Relaxed structures from a DFT study of these cases:
- interstitial He in TiC (Fm-3m)
- a neutral C vacancy in TiC (Fm-3m)
- He trapped at a vacancy of C in TiC (Fm-3m)
- a neutral Ti vacancy in TiC (Fm-3m); reconstructed, with host C displaced off the lattice sites
- He trapped at a vacancy of Ti in TiC (Fm-3m)
- He migration by the interstitial mechanism in TiC (Fm-3m); at rest He takes a site of C and pushes that atom out

They can include metastable forms, forms that only their symmetry keeps from distorting, and reference structures, such as a clean host or a free molecule. Many lattices were held, and may come from another functional. Learned potentials proposed many of the starting structures, and made any amorphous part.

A supercell (64 C, 1 He and 64 Ti atoms), relaxed in r2SCAN:
129
Lattice="0 8.6642 8.6642 8.6642 0 8.6642 8.6642 8.6642 0" pbc="T T T"
Ti 0.016 0.01 0.007
He 4.604 4.639 1.857
C 6.483 6.488 2.156
C 8.674 8.678 2.171
C 2.235 2.339 2.29
C 2.955 3.348 3.15
C 2.235 4.208 4.159
C 6.489 4.327 4.311
C 4.333 6.463 4.297
Ti 6.484 6.487 4.316
C 8.66 6.495 4.327
Ti 8.636 8.638 4.341
C 6.492 8.663 4.332
C 8.653 10.814 4.348
C 4.39 2.076 4.421
C 10.815 8.623 4.353
Ti 4.385 4.295 4.482
Ti 10.76 10.671 4.487
C 6.512 2.157 6.51
C 4.333 4.321 6.497
Ti 6.509 4.331 6.514
C 8.657 4.332 6.486
Ti 0.016 6.49 6.487
C 2.169 6.48 6.477
Ti 4.327 6.505 6.506
C 6.487 6.497 6.492
Ti 8.648 6.501 6.491
C 10.824 6.499 6.488
Ti 10.818 8.631 6.53
C 13.003 8.645 6.516
Ti 2.166 8.665 6.497
C 4.327 8.663 6.499
Ti 6.489 8.663 6.5
C 8.646 8.656 6.507
C 6.492 10.829 6.499
Ti 8.635 10.82 6.523
C 10.816 10.81 6.537
Ti 13.007 10.801 6.524
C 8.673 12.992 6.485
Ti 10.832 12.976 6.53
Ti 10.845 2.198 8.646
Ti 8.602 4.343 8.61
C 10.831 4.355 8.622
C 8.639 6.515 8.647
Ti 10.831 6.535 8.627
Ti 13.004 8.688 8.646
Ti 8.681 13.001 8.645
C 10.829 12.999 8.646
Ti 6.498 2.164 8.662
C 8.672 2.174 8.674
C 6.484 4.335 8.653
Ti 2.168 6.502 8.66
C 4.325 6.504 8.658
Ti 6.484 6.51 8.653
C 12.999 6.492 8.67
C 2.169 8.684 8.682
Ti 4.327 8.656 8.657
C 6.487 8.669 8.664
Ti 8.648 8.672 8.661
C 10.824 8.674 8.664
C 15.171 8.668 8.664
Ti 6.482 10.847 8.676
C 8.66 10.835 8.667
Ti 10.827 10.828 8.678
C 12.999 10.827 8.676
C 4.334 10.866 8.699
C 6.485 13.005 8.674
Ti 12.992 12.996 8.674
Ti 6.503 15.162 8.666
C 8.672 15.167 8.659
Ti 10.548 4.529 10.637
C 8.594 4.357 10.805
C 6.483 6.507 10.827
C 10.829 6.543 10.807
Ti 8.602 6.553 10.818
Ti 12.992 6.701 10.816
Ti 6.509 8.649 10.833
C 4.332 8.665 10.841
C 8.657 8.678 10.829
Ti 10.811 8.704 10.829
C 13.002 8.682 10.831
Ti 15.179 8.687 10.83
Ti 8.681 10.819 10.833
C 10.827 10.838 10.835
C 15.169 10.832 10.833
Ti 17.293 10.838 10.835
C 6.489 10.851 10.835
Ti 12.993 10.85 10.828
Ti 6.686 12.993 10.831
C 8.674 13.004 10.825
Ti 10.843 12.997 10.826
C 12.989 13.002 10.826
Ti 15.127 13.002 10.827
Ti 8.683 15.178 10.825
C 10.827 15.182 10.826
Ti 12.994 15.151 10.831
Ti 10.834 17.293 10.85
Ti 4.385 10.677 10.871
Ti 6.5 6.5 12.999
C 8.672 6.489 12.989
Ti 10.846 6.517 12.964
C 6.512 8.65 13.005
Ti 8.665 8.664 13.004
C 10.831 8.653 12.998
Ti 12.996 8.685 13.008
Ti 6.513 10.818 13.009
C 8.675 10.823 13.003
Ti 10.829 10.829 12.997
C 12.997 10.824 13.002
Ti 15.153 10.826 12.999
Ti 8.684 12.993 13.004
C 10.826 12.992 12.99
Ti 12.995 12.998 12.976
C 15.169 12.993 12.993
Ti 17.295 12.99 12.989
Ti 10.827 15.146 12.997
C 13 15.15 12.999
Ti 13.008 17.3 13.026
Ti 12.994 10.818 15.142
Ti 10.813 12.997 15.122
C 12.999 12.996 15.144
Ti 15.18 12.997 15.141
Ti 13.003 15.18 15.139
C 8.673 8.661 15.165
Ti 8.665 10.822 15.162
C 10.831 10.829 15.173
C 15.171 15.161 15.157
Ti 15.182 17.317 15.174
Ti 12.992 13.012 17.126

A supercell (64 C, 1 He and 64 Ti atoms), relaxed in r2SCAN:
129
Lattice="0 8.6642 8.6642 8.6642 0 8.6642 8.6642 8.6642 0" pbc="T T T"
Ti 0.009 0.01 0.004
He 4.578 4.579 1.911
C 6.487 6.488 2.156
C 8.671 8.672 2.172
C 2.271 2.271 2.312
C 3.126 3.126 3.36
C 4.188 2.262 4.232
C 2.261 4.189 4.233
C 6.494 4.341 4.314
C 4.34 6.495 4.314
Ti 6.501 6.502 4.322
C 8.661 6.489 4.334
Ti 8.618 8.618 4.348
C 6.488 8.662 4.334
C 10.802 8.608 4.362
C 8.607 10.802 4.362
Ti 4.417 4.418 4.528
Ti 10.643 10.644 4.519
Ti 6.495 0.011 6.489
C 6.485 2.168 6.487
C 4.338 4.339 6.509
Ti 6.521 4.332 6.528
C 8.663 4.327 6.5
Ti 0.01 6.496 6.49
C 2.167 6.486 6.487
Ti 4.331 6.522 6.528
C 6.498 6.498 6.505
Ti 8.655 6.491 6.506
C 10.827 6.489 6.5
C 8.645 8.645 6.518
Ti 10.812 8.618 6.544
C 4.326 8.664 6.5
Ti 6.49 8.656 6.506
C 12.991 8.671 6.492
C 6.488 10.828 6.5
Ti 8.617 10.813 6.544
Ti 12.977 10.822 6.529
C 8.671 12.992 6.492
Ti 10.821 12.978 6.529
C 10.802 10.803 6.555
Ti 8.633 4.331 8.64
Ti 4.33 8.634 8.64
Ti 13.001 8.685 8.648
Ti 8.684 13.002 8.648
Ti 6.498 2.165 8.663
C 8.676 2.169 8.679
C 6.498 4.33 8.663
C 10.85 4.342 8.667
Ti 2.164 6.499 8.663
C 4.329 6.499 8.663
Ti 6.498 6.499 8.665
C 8.656 6.499 8.664
Ti 10.84 6.502 8.66
C 13.004 6.491 8.673
Ti 15.165 6.502 8.663
C 2.168 8.677 8.679
C 6.498 8.657 8.664
Ti 8.656 8.657 8.672
C 10.827 8.662 8.674
C 15.167 8.672 8.659
Ti 6.501 10.841 8.66
C 8.661 10.828 8.674
Ti 10.825 10.826 8.685
C 12.995 10.832 8.657
C 4.341 10.85 8.667
C 6.489 13.005 8.673
C 10.831 12.996 8.657
Ti 12.993 12.993 8.685
C 8.671 15.168 8.66
Ti 10.629 4.425 10.745
Ti 4.425 10.63 10.745
C 8.65 4.338 10.824
C 6.496 6.497 10.833
Ti 8.634 6.524 10.832
C 10.848 6.499 10.822
Ti 13.001 6.696 10.821
Ti 6.523 8.635 10.832
C 4.337 8.651 10.824
C 8.665 8.665 10.835
Ti 10.814 8.69 10.833
C 13.002 8.68 10.828
Ti 15.175 8.687 10.825
C 6.498 10.848 10.822
Ti 8.689 10.815 10.833
C 10.83 10.83 10.839
Ti 12.992 10.848 10.83
C 15.172 10.83 10.83
Ti 17.293 10.826 10.848
Ti 6.695 13.001 10.821
C 8.679 13.003 10.828
Ti 10.847 12.993 10.829
C 12.998 12.999 10.828
Ti 15.14 12.998 10.835
Ti 12.998 15.141 10.835
Ti 8.686 15.176 10.825
C 10.829 15.173 10.83
Ti 10.825 17.294 10.848
Ti 6.501 6.501 13
C 8.674 6.487 12.996
Ti 10.85 6.513 12.979
C 6.486 8.675 12.996
Ti 8.663 8.664 13.004
C 10.826 8.652 13.001
Ti 12.993 8.692 13.007
C 8.651 10.827 13.001
Ti 10.827 10.828 12.998
C 12.988 10.829 12.999
Ti 15.14 10.827 13.001
Ti 6.512 10.851 12.979
Ti 8.691 12.994 13.007
C 10.828 12.989 12.999
Ti 12.997 12.998 12.981
C 15.17 12.995 12.995
Ti 17.298 12.98 13.006
Ti 10.826 15.141 13.001
C 12.994 15.171 12.995
Ti 12.979 17.299 13.006
Ti 12.992 10.819 15.135
Ti 10.818 12.993 15.135
C 12.998 12.999 15.146
Ti 15.179 13.002 15.143
Ti 13.001 15.179 15.143
C 8.665 8.666 15.163
Ti 10.823 8.664 15.163
Ti 8.664 10.824 15.164
C 10.826 10.827 15.176
C 15.167 15.168 15.155
Ti 13.005 13.006 17.13
Ti 10.85 10.851 17.315

A supercell (63 C, 1 He and 64 Ti atoms), relaxed in r2SCAN:
128
Lattice="0 8.6642 8.6642 8.6642 0 8.6642 8.6642 8.6642 0" pbc="T T T"
Ti 0.007 0.008 0.008
Ti 4.323 4.323 0.01
He 2.141 2.172 2.167
C 4.313 4.312 2.165
C 6.498 6.498 2.166
C 8.684 8.683 2.166
Ti 4.323 0.01 4.323
C 4.313 2.166 4.312
Ti 0.01 4.323 4.323
C 2.165 4.313 4.312
Ti 4.324 4.324 4.324
C 6.499 4.333 4.333
Ti 8.663 4.334 4.334
C 4.333 6.5 4.333
Ti 6.499 6.499 4.336
C 8.662 6.497 4.334
Ti 4.334 8.663 4.334
C 6.496 8.663 4.334
Ti 8.673 8.674 4.322
C 10.83 8.683 4.314
C 8.682 10.83 4.315
Ti 10.831 10.832 4.52
C 6.498 2.166 6.498
C 4.333 4.333 6.5
Ti 6.499 4.336 6.499
C 8.662 4.334 6.497
C 2.166 6.498 6.498
Ti 4.336 6.499 6.499
C 6.498 6.498 6.498
Ti 8.66 6.498 6.498
C 10.83 6.498 6.498
Ti 10.83 8.648 6.517
C 4.333 8.663 6.497
Ti 6.498 8.661 6.498
C 8.663 8.663 6.501
C 12.998 8.663 6.5
C 6.498 10.83 6.498
Ti 8.648 10.831 6.517
C 10.832 10.832 6.503
Ti 13.012 10.831 6.519
C 8.662 12.998 6.5
Ti 10.831 13.012 6.519
Ti 10.83 6.517 8.649
Ti 6.517 10.83 8.649
Ti 15.142 10.829 8.648
Ti 10.829 15.142 8.648
C 8.684 2.167 8.683
Ti 4.334 4.334 8.663
C 6.496 4.334 8.663
Ti 8.673 4.322 8.674
C 10.831 4.314 8.683
C 4.333 6.497 8.663
Ti 6.498 6.498 8.661
C 8.663 6.5 8.663
C 12.998 6.5 8.662
C 2.166 8.683 8.684
Ti 4.322 8.674 8.673
C 6.5 8.663 8.663
Ti 8.662 8.662 8.662
C 10.83 8.662 8.662
Ti 12.997 8.662 8.662
C 15.161 8.663 8.663
C 4.314 10.83 8.683
C 8.662 10.831 8.662
Ti 10.829 10.829 8.681
C 12.998 10.83 8.662
C 6.499 12.998 8.662
Ti 8.662 12.997 8.662
C 10.83 12.998 8.662
C 8.663 15.161 8.663
C 8.682 4.314 10.83
Ti 10.831 4.52 10.831
C 6.498 6.498 10.83
Ti 8.648 6.517 10.83
C 10.832 6.503 10.832
Ti 13.012 6.518 10.831
Ti 6.517 8.649 10.831
Ti 15.142 8.648 10.83
C 4.313 8.683 10.83
C 8.662 8.662 10.831
Ti 10.829 8.681 10.83
C 12.998 8.662 10.83
Ti 4.52 10.831 10.831
C 6.503 10.832 10.832
Ti 8.681 10.83 10.83
C 10.83 10.83 10.83
Ti 12.979 10.831 10.831
C 15.158 10.829 10.829
Ti 17.14 10.829 10.829
Ti 6.518 13.012 10.831
C 8.662 12.998 10.83
Ti 10.831 12.98 10.831
C 12.998 12.998 10.83
Ti 15.143 13.012 10.83
Ti 8.648 15.142 10.83
Ti 13.012 15.144 10.83
C 10.829 15.157 10.829
Ti 10.829 17.14 10.829
C 8.662 6.5 12.998
Ti 10.831 6.518 13.012
C 6.499 8.663 12.998
Ti 8.662 8.662 12.997
C 10.83 8.662 12.998
Ti 6.518 10.831 13.012
C 8.662 10.83 12.998
Ti 10.831 10.831 12.98
C 12.998 10.83 12.998
Ti 15.143 10.83 13.012
C 10.83 12.998 12.998
Ti 12.998 12.998 12.998
C 15.16 12.997 12.997
Ti 10.83 15.143 13.012
C 12.997 15.16 12.997
Ti 15.162 15.162 13
Ti 10.829 8.648 15.142
Ti 8.648 10.829 15.142
Ti 13.012 10.83 15.144
Ti 10.83 13.012 15.144
C 8.663 8.663 15.161
C 10.829 10.829 15.157
C 12.997 12.997 15.16
Ti 15.162 13 15.163
Ti 12.999 15.162 15.162
C 15.162 15.162 15.162
Ti 17.324 15.161 15.161
Ti 15.161 17.324 15.161
Ti 10.829 10.83 17.14
Ti 15.161 15.162 17.325

A supercell (64 C, 1 He and 63 Ti atoms), relaxed in r2SCAN:
128
Lattice="0 8.6642 8.6642 8.6642 0 8.6642 8.6642 8.6642 0" pbc="T T T"
C 0.529 0.529 0.174
C 8.135 8.135 0.175
C 2.163 2.163 2.166
Ti 4.35 2.182 2.175
C 4.332 4.332 2.173
Ti 6.483 4.315 2.175
Ti 2.182 4.35 2.175
Ti 4.315 6.483 2.175
C 6.501 6.501 2.167
Ti 4.319 0.001 4.32
C 4.334 2.167 4.334
Ti 0.001 4.32 4.32
C 2.166 4.334 4.334
Ti 4.332 4.333 4.338
C 6.497 4.33 4.335
Ti 8.664 4.346 4.321
C 4.33 6.497 4.335
Ti 6.504 6.504 4.325
C 8.662 6.512 4.315
Ti 10.817 6.512 4.313
Ti 4.345 8.664 4.321
C 6.511 8.662 4.315
C 10.816 8.666 4.313
Ti 6.512 10.818 4.313
C 8.666 10.816 4.313
Ti 10.825 10.825 4.326
Ti 8.665 8.665 4.455
C 6.533 2.132 6.51
Ti 8.672 2.346 6.482
C 4.331 4.332 6.501
Ti 6.484 4.348 6.502
C 8.67 4.33 6.499
Ti 10.847 4.361 6.485
C 2.131 6.534 6.51
Ti 4.347 6.485 6.502
C 6.495 6.495 6.502
Ti 8.659 6.504 6.507
C 10.832 6.497 6.494
Ti 12.967 6.482 6.484
Ti 2.345 8.672 6.482
C 4.329 8.67 6.499
Ti 6.503 8.66 6.507
C 8.664 8.665 6.482
Ti 10.825 8.669 6.51
C 12.999 8.659 6.498
Ti 14.983 8.657 6.481
C 6.496 10.833 6.494
Ti 8.669 10.825 6.51
C 10.834 10.834 6.502
Ti 12.981 10.844 6.503
C 8.658 12.999 6.498
Ti 10.844 12.981 6.503
Ti 8.656 14.984 6.481
C 8.717 1.943 8.671
Ti 6.492 2.172 8.662
Ti 4.332 4.332 8.664
C 6.512 4.317 8.664
C 10.84 4.34 8.661
Ti 12.996 4.333 8.662
Ti 8.679 4.371 8.671
Ti 2.172 6.492 8.662
C 4.317 6.512 8.664
Ti 6.494 6.494 8.662
C 8.666 6.481 8.664
Ti 10.825 6.503 8.662
C 12.988 6.488 8.662
Ti 12.958 8.65 8.674
C 15.386 8.611 8.67
C 1.942 8.717 8.671
Ti 4.37 8.679 8.671
C 6.481 8.667 8.664
Ti 8.664 8.664 8.661
C 10.846 8.662 8.663
C 4.339 10.84 8.661
Ti 6.503 10.826 8.662
C 8.661 10.847 8.663
Ti 10.833 10.834 8.664
C 13.011 10.816 8.664
C 6.488 12.989 8.662
Ti 8.649 12.959 8.674
C 10.815 13.011 8.664
C 8.611 15.387 8.67
Ti 8.681 2.26 10.833
Ti 6.49 4.338 10.824
C 8.669 4.306 10.825
Ti 4.337 6.49 10.824
C 6.494 6.494 10.824
Ti 8.661 6.49 10.809
C 10.831 6.498 10.83
Ti 15.07 8.646 10.835
Ti 2.26 8.682 10.833
C 4.306 8.669 10.825
Ti 6.489 8.661 10.809
C 8.663 8.664 10.82
Ti 10.839 8.666 10.813
C 13.022 8.659 10.824
C 6.497 10.831 10.83
Ti 8.665 10.84 10.813
C 10.834 10.835 10.824
Ti 12.989 10.838 10.825
C 15.194 10.798 10.812
C 8.659 13.022 10.824
Ti 10.837 12.99 10.825
C 12.996 12.996 10.823
Ti 8.646 15.07 10.835
C 10.797 15.194 10.812
Ti 8.664 8.665 12.805
Ti 6.502 6.503 12.998
C 8.662 6.513 13.017
Ti 10.821 6.507 13.008
C 6.513 8.663 13.017
C 10.812 8.666 13.016
Ti 6.507 10.821 13.008
C 8.666 10.813 13.016
Ti 10.825 10.826 12.999
C 13 10.83 12.987
C 10.83 13.001 12.987
Ti 12.996 12.996 12.985
C 15.162 12.992 12.987
C 12.991 15.162 12.987
Ti 13.025 10.847 15.149
C 12.996 12.996 15.149
Ti 15.145 12.967 15.148
He 8.657 8.658 15.176
C 10.81 10.81 15.163
C 15.182 15.182 15.164
Ti 10.895 10.895 17.323
Ti 15.097 15.097 17.319
